Calculated properties

intermetallic EuRhIr (Imma, No. 74); r2SCAN; energy of formation: -0.55 eV per atom
chalcopyrite LiGaTe2 (I-42d, No. 122); r2SCAN; energy of formation: -0.74 eV per atom